DFT results

At the PBEsol level, tetragonal Ga₂BAs₃ (space group I4̄m2) shows a V/N of 19.3 Å3/atom.